DFT results

Task: estimate the transition-state theory on HSE06-D3(BJ)//r2SCAN+rVV10 (no better than guessing on published processes) result for the initial uptake of tricarbonyl(2,3-dimethylbutadiene)ruthenium with no inhibitor on Si(100)-(2×1), with one Cl on each dimer atom versus methylated amorphous SiO2 (a model of SiOCH), with 2.8 Si-CH3 and 1.4 OH per nm² (precursor partial pressure 10 Pa) (remark: r2SCAN+rVV10 missed its lab check on sticking probabilities; first steps on ideal surfaces, not a film's selectivity; one patch of a glass that a learned potential made; the slab may have a lower form; this approach missed its lab check on selectivity; uptake on Cl-terminated Si may be too low; uptake on SiOCH may be too low).
Answer: log10 of the uptake rate on Cl-terminated Si over that on SiOCH (150 °C) -6.3